Computed values

We ran r²SCAN on orthorhombic NbVNi4 (Cmmm, no. 65) (remark: doubtful: the cell and its end members may not have kept one structure) and found that its mixing energy relative to NbNi2 and VNi2 in the I4/mmm structure is 20.02 meV atom⁻¹.